According to OFR2, the In_Zn defect (6-fold site) in rhombohedral Nb6Zn7 (R-3m) (1/28 substitution) has a density of states within about 0.4 eV of the Fermi level of 0.629 states/eV per atom.

At the rev-vdW-DF2 level, hexagonal TiAg2(10-11) (P6/mmm) (film thickness 8.9 Å) (remark: doubtful: it includes the strain energy of another functional's geometry) shows a surface energy of 1.44 J/m².

At the DFT-r2SCAN level, RbCaH3 (Pm-3m) shows a mean electron effective mass of 0.51 electron masses.

At the TM level, monoclinic TiVSn2S8 (P2/m) shows a net magnetic moment of 0.08 μB per atom.

At the DFT-HSE06 level, monoclinic Ba3Pd2Zn4(110) (C2/m) (film thickness 8.3 Å) shows a theoretical band gap of 0.00 eV.

At the PBEsol+D3 level, the Te_P defect in trigonal InGa3PAs3 (P3m1) (1/4 substitution) (remark: doubtful: it includes the strain energy of another functional's geometry) shows a substitution energy of 0.50 eV.

At the r2SCAN+rVV10 level, a sheet of FeGeOSe (Pca21) (1 layer) (remark: not the ground state) shows a largest spin moment on one atom of 3.396 μB.

At the vdW-DF-C09 level, a 2D sheet of monoclinic CaOCl (C2/m) (1L nanosheet) shows an electron affinity of 4.78 eV.